Simulation summary

## Ge11S2 (space group Cmcm), (010) surface
r²SCAN results
valence band maximum below the vacuum level: 5.23 eV

## monoclinic CaYHf₈C₃N₇ (space group P2/m)
r²SCAN results
net magnetic moment μ: 0.00 μB per atom

## cubic LiGa₄Al₁₂As₁₆ (space group I4̄3m)
r²SCAN results
shear modulus: 35 GPa
modulus of elasticity: 91 GPa

## orthorhombic K₂Hf₂SnO₇ (space group Pnma)
r²SCAN results
calculated density: 6.44 g/cm³
formation energy with respect to competing phases: 7 meV per atom
crystal binding energy relative to isolated atoms: 5.96 eV/atom

## monoclinic CsSeS (space group P2₁/c)
r²SCAN+rVV10 results
calculated density: 3.94 g/cm³
crystal binding energy relative to isolated atoms: 3.02 eV/atom

## orthorhombic Ac₂Te₃ (space group Fddd), spin polarization neglected
r²SCAN+rVV10 results
ΔE_f: -1.80 eV/atom

## rhombohedral Zr₃ON (space group R3̄), (101̄4) face
r²SCAN results
electron work function: 2.86 eV

## cubic Sc₄Ru₇As₆ (space group Im3̄m), He in an interstitial position
r²SCAN results
remark: in a cell of 17 atoms
binding energy of a single interstitial He atom: -2.40 eV
volume occupied by a single inserted He atom: 7.0 Å^3

## cubic molybdenum(III) oxide (space group Ia3̄)
r²SCAN+U results
volume: 12.4 Å3/atom

## orthorhombic TaFeCo (space group Imma), (1 0 3) face
r²SCAN results
surface formation energy: 2.82 J/m2

## monoclinic CaIr₂Be₂ (space group C2/m)
r²SCAN results
volume: 14.7 Å3/atom

## TlLu7Ge4O20 (space group Pc)
r²SCAN results
volume: 13.8 Å3/atom